Calculated properties

compound & symmetry & functional & result \\
\hline
tetragonal Li2SrSiS4 & #121 & PET-MAD-S 1.6 (machine-learned potential) & VRH shear modulus G 26.76 GPa; E_Hill 67.43 GPa; stiffness matrix element C11 91.52 GPa; stiffness matrix element C12 26.69 GPa; stiffness matrix element C13 32.49 GPa; stiffness matrix element C33 60.58 GPa \\
rhombohedral Ba2AsI & #166 & PET-OMAD-S (machine-learned potential) & VRH shear modulus G 12.58 GPa; E_Hill 32.08 GPa; stiffness matrix element C11 42.63 GPa; stiffness matrix element C12 12.93 GPa; stiffness matrix element C13 17.62 GPa; stiffness matrix element C33 32.65 GPa \\
RhAl3 & Pm-3m & PET-OMat-S (machine-learned potential) & VRH shear modulus G 50.79 GPa; E_Hill 135.8 GPa; stiffness matrix element C11 208.2 GPa; stiffness matrix element C12 103.8 GPa; stiffness matrix element C44 49.86 GPa; ν_H 0.337 \\
half-Heusler VFeSb & - & GGA-PBEsol & VRH shear modulus G 64.12 GPa; E_Hill 171.8 GPa; stiffness matrix element C11 310.4 GPa; stiffness matrix element C12 112.7 GPa; stiffness matrix element C44 47.64 GPa \\
tetragonal Al2GeS & #122 & PET-OMAD-S (machine-learned potential) & VRH shear modulus G 29.96 GPa; E_Hill 77.61 GPa; stiffness matrix element C11 87.59 GPa; stiffness matrix element C12 52.85 GPa; stiffness matrix element C13 48.16 GPa; stiffness matrix element C33 94.72 GPa \\
cubic CaYCdAg & #216 & MACE-MPA-0 (machine-learned potential) & VRH shear modulus G 23.69 GPa; E_Hill 60.64 GPa; stiffness matrix element C11 68.03 GPa; stiffness matrix element C12 34.81 GPa; stiffness matrix element C44 30.06 GPa; ν_H 0.280 \\
rhombohedral HfZrAsP & #160 & PET-OMat-S (machine-learned potential) & VRH shear modulus G 74.09 GPa; E_Hill 186.7 GPa; stiffness matrix element C11 206.9 GPa; stiffness matrix element C12 66.12 GPa; stiffness matrix element C13 105.1 GPa; stiffness matrix element C33 204.9 GPa \\
hexagonal CuMgAs & #186 & HSE06 & VRH shear modulus G 29.32 GPa; E_Hill 75.80 GPa; stiffness matrix element C11 151.2 GPa; stiffness matrix element C12 40.01 GPa; stiffness matrix element C13 25.72 GPa; stiffness matrix element C33 86.38 GPa \\
monoclinic Sr3NF3 & #11 & PET-MAD-S 1.6 (machine-learned potential) & VRH shear modulus G 33.44 GPa; E_Hill 84.07 GPa; ν_H 0.257; longitudinal acoustic velocity (polycrystalline average) 4.909 km/s; aggregate shear-wave velocity V_S 2.807 km/s; elastic-constant Debye temperature T_D 350.1 K \\
cubic HfCu3S4 & #215 & MACE-MPA-0 (machine-learned potential) & VRH shear modulus G 21.11 GPa; E_Hill 51.76 GPa; stiffness matrix element C11 68.33 GPa; stiffness matrix element C12 13.06 GPa; stiffness matrix element C44 17.61 GPa; ν_H 0.226 \\
hexagonal CaSc3 & #187 & PET-OMAD-S (machine-learned potential) & VRH shear modulus G 20.60 GPa; E_Hill 52.53 GPa; stiffness matrix element C11 71.74 GPa; stiffness matrix element C12 26.66 GPa; stiffness matrix element C13 19.77 GPa; stiffness matrix element C33 74.61 GPa \\
orthorhombic MgGaPO & #29 & MACE-MPA-0 (machine-learned potential) & VRH shear modulus G 31.20 GPa; E_Hill 82.93 GPa; ν_H 0.329; longitudinal acoustic velocity (polycrystalline average) 5.830 km/s; aggregate shear-wave velocity V_S 2.942 km/s; elastic-constant Debye temperature T_D 387.8 K \\
trigonal Sr2MgS3 & #164 & PET-OMat-S (machine-learned potential) & VRH shear modulus G 29.48 GPa; E_Hill 74.88 GPa; stiffness matrix element C11 86.69 GPa; stiffness matrix element C12 39.14 GPa; stiffness matrix element C13 34.82 GPa; stiffness matrix element C33 97.90 GPa \\
rhombohedral Ba2SnPbO6 & #146 & GGA-PBEsol & VRH shear modulus G 32.32 GPa; E_Hill 87.00 GPa; max. Γ phonon freq. (computed cell) 565.0 cm⁻¹; enthalpy of mixing ΔH_mix from the R-3 end members BaSnO3 and BaPbO3 1.397 meV atom⁻¹; ν_H 0.346; longitudinal acoustic velocity (polycrystalline average) 4.439 km/s \\
orthorhombic Hf2Ta2C3N & #47 & PET-OMat-S (machine-learned potential) & VRH shear modulus G 186.2 GPa; E_Hill 454.4 GPa; ν_H 0.220; longitudinal acoustic velocity (polycrystalline average) 6.175 km/s; aggregate shear-wave velocity V_S 3.699 km/s; elastic-constant Debye temperature T_D 536.3 K \\
hexagonal Ti3IrAgIn3 & #174 & GGA-PBEsol & VRH shear modulus G 61.50 GPa; E_Hill 156.9 GPa; stiffness matrix element C11 189.3 GPa; stiffness matrix element C12 76.34 GPa; stiffness matrix element C13 82.03 GPa; stiffness matrix element C33 187.4 GPa \\
trigonal CsKHfF6 & #149 & PET-MAD-S 1.6 (machine-learned potential) & VRH shear modulus G 6.30 GPa; E_Hill 16.93 GPa; stiffness matrix element C11 36.48 GPa; stiffness matrix element C12 26.22 GPa; stiffness matrix element C13 13.24 GPa; stiffness matrix element C33 14.58 GPa \\
tetragonal Ir2Ni4In2BC & #139 & MACE-MPA-0 (machine-learned potential) & VRH shear modulus G 56.99 GPa; E_Hill 153.9 GPa; max. Γ phonon freq. (computed cell) 628.3 cm⁻¹; enthalpy of mixing ΔH_mix from the P4/mmm end members IrNi2InB and IrNi2InC -11.87 meV atom⁻¹; ν_H 0.351 \\
rhombohedral Zn2Ga3InO8 & #166 & SevenNet-0 (machine-learned potential) & VRH shear modulus G 59.68 GPa; E_Hill 159.1 GPa; stiffness matrix element C11 247.1 GPa; stiffness matrix element C12 118.2 GPa; stiffness matrix element C13 105.3 GPa; stiffness matrix element C33 279.3 GPa \\
tetragonal Ga4PAs2Sb & #115 & PET-OMAD-S (machine-learned potential) & VRH shear modulus G 35.47 GPa; E_Hill 89.46 GPa; stiffness matrix element C11 116.9 GPa; stiffness matrix element C12 25.29 GPa; stiffness matrix element C13 45.85 GPa; stiffness matrix element C33 93.88 GPa \\
cubic SnTaF6 & #225 & PET-OMat-S (machine-learned potential) & VRH shear modulus G 8.74 GPa; E_Hill 24.63 GPa; stiffness matrix element C11 89.90 GPa; stiffness matrix element C12 22.29 GPa; stiffness matrix element C44 1.79 GPa; ν_H 0.408 \\
SrAuAs & P63/mmc & PET-OMAD-S (machine-learned potential) & VRH shear modulus G 35.75 GPa; E_Hill 90.07 GPa; stiffness matrix element C11 144.7 GPa; stiffness matrix element C12 56.53 GPa; stiffness matrix element C13 31.05 GPa; stiffness matrix element C33 75.26 GPa \\
orthorhombic CaBaTi2O6 & #38 & r²SCAN & VRH shear modulus G 57.75 GPa; E_Hill 144.9 GPa; aggregate shear-wave velocity V_S 3.448 km/s; elastic-constant Debye temperature T_D 489.8 K \\
rhombohedral HgCdSTe & #160 & Stillinger-Weber (force field) & VRH shear modulus G 20.77 GPa; E_Hill 54.69 GPa; stiffness matrix element C11 75.98 GPa; stiffness matrix element C12 34.66 GPa; stiffness matrix element C13 34.62 GPa; stiffness matrix element C33 88.21 GPa \\